Calculated properties

We ran r2SCAN ΔSCF on r2SCAN+rVV10 geometries on a surface As atom (bonded to H, 2 Ga and In; 0.6 Å below the adsorbate-free surface's top heavy atom) beside reacted HBr (split into Br (on In) and H (on As)) on bare (110) face of In0.5Ga0.5As (0.69 nm⁻² coverage) (remark: its lab check passed, but had no case like this; the alloy is an ordered stand-in; other products may be lower) and found that its As 3d5/2 core-level shift with respect to the substrate line is 0.74 eV, its As 3d5/2 core-level shift excluding final-state screening, relative to the same line of the substrate is 0.42 eV and its final-state (screening) contribution to the As 3d5/2 binding energy shift from the substrate line is 0.32 eV.

We ran PBEsol ΔSCF on r2SCAN+rVV10 geometries on a surface As atom (bonded to 3 Ga, and to Sn of the adsorbate; 0.4 Å below the adsorbate-free surface's top heavy atom) beside intact adsorbed Sn(NMe2)4 on bare (110) face of GaAs (0.74 nm⁻² coverage) (remark: its lab check passed, but had no case like this; partly dissociated, with a bond stretched by over 18%) and found that its As 3d5/2 core-level shift with respect to the substrate line is -0.06 eV.